Calculations on a two-dimensional structure of SnBiSbSe₄ (R3m) (1 layer) with rVV10 (remark: doubtful) yield a CBM depth below vacuum of 5.13 eV. Calculations on a (11-20) slab of Sc₂CSe (P3m1) (7.6 Å film) with DFT-PBE yield a CBM depth below vacuum of 2.63 eV. With DFT-PBE, we obtain for the (110) surface of TiSnS4 (Imma) (10.2 Å film) a CBM depth below vacuum of 5.41 eV. Calculations on a (11-20) slab of KMgAs (P6₃mc) (8.9 Å film) with HSE06@PBE yield a CBM depth below vacuum of 1.88 eV. With DFT-PBEsol, we obtain for a two-dimensional structure of SO₆I₂ (C2/c) (1 layer) a CBM depth below vacuum of 5.31 eV. Calculations on a (110) slab of ordered In₀.₅Al₀.₅N (I-42d) (8.4 Å film) with DFT-PBE yield a CBM depth below vacuum of 4.36 eV. Calculations on a (100) film of ZrTiO4 (about 8 Å thick, with Se for the outermost O) with DFT-PBE yield a CBM depth below vacuum of 4.48 eV. Calculations on a (11-20) slab of ordered Cd₀.₂₅Zn₀.₇₅O (P3m1) (8.2 Å film) with HSE06@PBE yield a CBM depth below vacuum of 4.76 eV. Calculations on a two-dimensional structure of BiSbSe₂Te (R3m) (1 layer) with r2SCAN+rVV10 yield a CBM depth below vacuum of 4.67 eV. Calculations on a sheet of Hf2N2IBr with DFT-HSE06 (remark: doubtful) yield a CBM depth below vacuum of 4.08 eV. With DFT-PBEsol, we obtain for the (11-20) surface of RbTiPBr2 (P-6m2) (6.3 Å film) a CBM depth below vacuum of 3.25 eV. With DFT-PBEsol, we obtain for a neutral tellurium monovacancy (V_Te) (site 6 of 6) in a sheet of BiSb₃Te₆ (20-atom cell) (remark: doubtful) a CBM depth below vacuum of 4.34 eV. With optB86b-vdW, we obtain for a two-dimensional structure of BiAsSeTe₂ (R3m) (1 layer) a CBM depth below vacuum of 4.55 eV. In experiments on TlI (Cmcm), the electron affinity is 3 eV. With PBE0@PBE, we obtain for a (110) slab of NaCl-type thallium(I) iodide (12.6 Å film) a CBM depth below vacuum of 2.71 eV. Calculations on a sheet of Al2SeS with PBE+D3 (remark: doubtful) yield a CBM depth below vacuum of 3.51 eV. Calculations on a two-dimensional structure of ordered W₀.₅Mo₀.₅SSe (Cm) (1 layer) with r2SCAN+D3(BJ) yield a CBM depth below vacuum of 4.04 eV.